First-principles data

Task: estimate the ωB97M-V/SMD//B3LYP-D4 with 12 explicit outer waters result for [La(C2H4NO2)(H2O)8]²⁺ dissolved in water (tricapped trigonal prismatic, singlet, ligand bound by 1 carboxyl O; ligand, in any protonation state: glycinate).
Answer: total IAO charge on the outer water molecules 0.42 e